1. ScNbCS (#160): optB88-vdW near-Fermi-level density of states (DOS, window half-width ≈ 0.2 eV) 0.308 states/eV per atom, avg. Fermi velocity vF 3.047 10⁵ m/s
2. CoMoSi2 (#123): PET-OMat-S (machine-learned potential) (remark: without LO-TO splitting) highest phonon wavenumber at q = 0 (without LO–TO splitting) 404 cm-1
3. Ba2BiNbO6 (P4/mmm), at 16 GPa: LDA volume per atom 14.1 Å³/atom
4. CsGeClI2 (#25): PET-MAD-S 1.6 (machine-learned potential) formation enthalpy -1.23 eV/atom
5. Ni3Sb (#194), +1.5% biaxial strain in the (0001) plane: PBEsol lowest Γ-point phonon frequency excluding acoustic modes (imaginary reported as negative) 92.14 cm-1
6. InGa3Al2N6 (#8), +2% uniaxial strain along [010]: PET-OMAD-S+D3(BJ) (machine-learned potential) volume per atom 11.6 Å³/atom
7. rutile TaO2 (P42/mnm): PBE near-Fermi-level density of states (DOS, window half-width ≈ 0.2 eV) 0.408 states/eV per atom
8. MgCdCl4, sheet, +0.75% biaxial strain in its plane: WC calculated electronic band gap 4.29 eV
9. wurtzite CdSe (P63mc), +0.75% biaxial strain in the (0001) plane: PBEsol lowest Γ-point phonon frequency excluding acoustic modes (imaginary reported as negative) 33.61 cm-1
10. SiSn (#186): r²SCAN formation enthalpy 0.16 eV/atom
11. HfNbTi2O8 (#35), +2% uniaxial strain along [100]: MACE-MPA-0 (machine-learned potential) elastic strain energy 4.143 meV/atom, uniaxial tensile stress (negative in compression) 5.642 GPa
12. A15 Nb3Ge: LDA near-Fermi-level density of states (DOS, window half-width ≈ 0.2 eV) 1.316 states/eV per atom
13. MgSnSi2O7 (#5): r2SCAN+D3(BJ) calculated electronic band gap 4.45 eV
14. rutile (TiO2): GFN1-xTB (tight binding) E − E(P6222) -118.0 meV/atom
15. epsilon-Ti2N (P42/mnm), at 4 GPa: LAK near-Fermi-level density of states (DOS, window half-width ≈ 0.2 eV) 0.425 states/eV per atom
16. Sc2Al2Sn (#127): PET-OMat-S (machine-learned potential) stiffness matrix element C44 56.66 GPa, polycrystalline Poisson's ratio ν (Hill average) 0.343
17. FeNi (Pm-3m): PBE unit-cell parameter a 2.851 Å, ρ 8.206 g/cm3, mean nearest-neighbour (NN) spacing 2.469 Å [observed: FeNi (tetrataenite, P4/mmm): density = 8.28 g/cm³]
18. VW4Si10 (#139): PBEsol (remark: doubtful: it includes the strain energy of another functional's geometry) formation enthalpy -0.47 eV/atom
19. Mn2Zn2Ga2O7 (#194): PBE+U formation enthalpy -1.96 eV/atom
20. WSnSe4 (#187): LDA (VWN) near-Fermi-level density of states (DOS, window half-width ≈ 0.2 eV) 0.315 states/eV per atom
21. In4Se3S (P3m1): LDA calculated electronic band gap 0.16 eV
22. GeSi3 (#160), +2.4% biaxial strain in the (0001) plane: PBEsol unit-cell parameter a 3.981 Å, cell length c 18.85 Å, ρ 3.021 g/cm3, mean nearest-neighbour (NN) spacing 2.383 Å, shortest Si–neighbor distance in the first coordination shell 2.354 Å, longest center-to-vertex distance in the Si coordination polyhedron 2.429 Å
23. LiNbO3 (Pna21): PBE calculated direct band gap 3.149 eV [observed: LiNbO3 (R3c): smallest direct gap = 4.0 eV (single crystal, 298 K, direct transition)]
24. MgCr6Al2GaAs3 (#187), -1% biaxial strain in the (0001) plane: PBE unit-cell parameter a 4.952 Å, cell length c 8.516 Å, ρ 6.286 g/cm3, mean nearest-neighbour (NN) spacing 2.540 Å, shortest Mg–neighbor distance in the first coordination shell 2.849 Å, longest center-to-vertex distance in the Mg coordination polyhedron 3.246 Å
25. K2TaVO6 (#225): PBEsol (remark: doubtful) directionally averaged hole effective mass (harmonic mean) 1.428 m_e
26. In3AlSb4 (#8), Cm order with 33% unlike pairs: optB88-vdW (remark: doubtful: it includes the strain energy of another functional's geometry) formation enthalpy -0.12 eV/atom
27. Y3InN4 (#166): PBE volume per atom 14.3 Å³/atom
28. TiTe2, isolated sheet: PBEsol lowest Γ-point phonon frequency excluding acoustic modes (imaginary reported as negative) 94.92 cm-1
29. Al2PSb (#160), at 4 GPa: HSE06 calculated direct band gap 1.259 eV
30. AgCoO2 (#123): MACE-MPA-0 (machine-learned potential) (remark: not the ground state; doubtful: it relaxed to a cell whose proportions differ from the given one's by over 8%) G_VRH 40.31 GPa, Young's modulus (Voigt–Reuss–Hill average) 111.8 GPa, E − E(R-3m) 218.4 meV/atom, polycrystalline Poisson's ratio ν (Hill average) 0.386, vL (polycrystal) 5.447 km s⁻¹, transverse acoustic velocity vT in polycrystalline form 2.346 km s⁻¹
31. Ba2PbTiO6 (P4/mmm), at 8 GPa: HSE06 calculated direct band gap 2.668 eV
32. Mo12Pt2AgAl (#10), -3% biaxial strain in the (010) plane, other dimensions held: EAM (force field) elastic strain energy 53.63 meV/atom, average in-plane normal stress (+ tensile, − compressive) -18.65 GPa